Simulation summary

rVV10 predicts that antimony substituting for silver in AgNCO (P2$_1$/m, no. 11) (1 in 8) has a total spin moment per cell of 2 μ_B and a largest local spin magnetic moment μ$_{spin}$ of 0.464 μ_B.

DD-r2SCANH predicts that magnesium substituting for aluminum (site 3 of 3) in In$_2$Ga$_2$Al$_3$N$_7$ (Cm, no. 8) (1 in 6) (remark: doubtful) has a total spin moment per cell of 1 μ_B.